- ScCuS2 (P3m1), neutral S vacancy (3-fold site), 36-atom cell, from the pure elements: PW91 (remark: doubtful: it includes the strain energy of another functional's geometry) E_form 2.81 eV
- Hf3TiC2N2 (R3m, #160), neutral Hf-site vacancy (V_Hf) (site 1 of 3), 32-atom cell, chemical potentials of the pure elements: DFT (r2SCAN) E_form 5.68 eV
- GaP (C2/m), neutral P interstitial, under -1% of biaxial strain in the (11-20) plane, 36-atom cell, Ga-rich: DFT (PBEsol) E_form 3.49 eV
- beta-silicon nitride, neutral N-site vacancy (V_N) (site 1 of 2), 28-site supercell, μ_N at the N-rich limit: DFT (PBEsol) (remark: doubtful) E_form 5.84 eV
- rutile-type iridium oxide, neutral O-site vacancy (V_O), 24-site supercell, μ_O at the O-rich limit: DFT (PBEsol) E_form 3.60 eV
- Ta6NbRu5Cu2 (Pm, #6), neutral Ru antisite on the Cu site (Ru_Cu) (13-fold site), 28-atom cell, chemical potentials of the pure elements: PET-OMat-S (machine-learned potential) E_form -0.95 eV
- NbWTe4 (P-6m2), neutral W-on-Te antisite (next to 3 W), 24-atom cell, from the pure elements: PET-OMAD-S (machine-learned potential) (remark: doubtful: it includes the strain energy of another functional's geometry) E_form 4.15 eV
- SnGeSi4N8 (Pm, #6), neutral N-site vacancy (V_N) (site 7 of 8), 28-atom cell, chemical potentials of the pure elements: DFT (PBE) E_form 1.46 eV
- Nb2CN (Imma, #74), neutral C-site vacancy (V_C) (site 2 of 2), 32-atom cell, chemical potentials of the pure elements: PET-OMAD-S (machine-learned potential) E_form 0.23 eV
- AlB2-type niobium diboride, neutral Nb-site vacancy (V_Nb), 24-site supercell, μ_Nb at the Nb-rich limit: PET-OMAD-S (machine-learned potential) E_form 2.61 eV
- Sb4SeTe5 (P-1), neutral Te vacancy (site 1 of 3), 30-atom cell, from the pure elements: DFT (LDA) (remark: doubtful: it includes the strain energy of another functional's geometry) E_form 1.58 eV
- Hf3S2Se2Te2, neutral Hf-site vacancy (V_Hf) (next to 1 S, 3 Se and 2 Te) in a sheet, 27-atom cell, chemical potentials of the pure elements: DFT (PBE) (remark: doubtful: it includes the strain energy of another functional's geometry) E_form 5.53 eV
- Y2Sc3AlN6 (P3m1), neutral Y vacancy (site 2 of 2), 36-atom cell, from the pure elements: SevenNet-0 (machine-learned potential) E_form 6.44 eV
- BaCuGaP2 (I-4m2), neutral Cu vacancy, 25-atom cell, from the pure elements: DFT (PBEsol) E_form 0.56 eV
- Al5N2P2As (R3m, #160), neutral Cu interstitial (Cu_i), 30-atom cell, chemical potentials of the pure elements: DFT (PBEsol) E_form 0.92 eV
- ordered Ga0.75Al0.25As (P3m1, #156), neutral Ga-site vacancy (V_Ga) (site 3 of 3), 32-atom cell, chemical potentials of the pure elements: PET-OMAD-S+D3(BJ) (machine-learned potential) E_form 3.23 eV